V_O+H complex in a-GaZnO with Ga:Zn = 2:1, mean across 13 sites, each next to 2 Ga and 1 Zn, Fermi level at the bottom of the conduction band, with respect to ½O$_{2}$ and ½H$_{2}$ by HSE (remark: a learned potential made the glass; not checked against measurements) => formation energy of the defect in the +1 charge state 3.75 eV
CH$_{3}$C adsorbate on Ir(100) by optB88-vdW//rev-vdW-DF2 (remark: the same calculation in rev-vdW-DF2 missed its lab check) => formation energy with CH$_{4}$(g) and H$_{2}$(g) as reference states 0.69 eV
CH$_{2}$CH$_{2}$I on the (111) surface of rhodium precovered with 3.0 CH$_{2}$CHCH$_{2}$ species per nm², A = 1.01 nm² by optB88-vdW//rev-vdW-DF2 (remark: the same calculation in rev-vdW-DF2 missed its lab check on clean surfaces; the layer rearranges into a higher form than its reference, and a lower one may exist; an adsorbed state may be short-lived) => formation energy relative to CH$_{4}$(g), HI(g) and H$_{2}$(g) 1.08 eV
adsorbed CH$_{2}$CCH on the Al/Cu-terminated (001) facet of the η2 phase of CuAl (lattice parameters a > c > b) by optB88-vdW//rev-vdW-DF2 (remark: the same calculation in rev-vdW-DF2 missed its lab check) => formation energy with CH$_{4}$(g) and H$_{2}$(g) as reference states 3.22 eV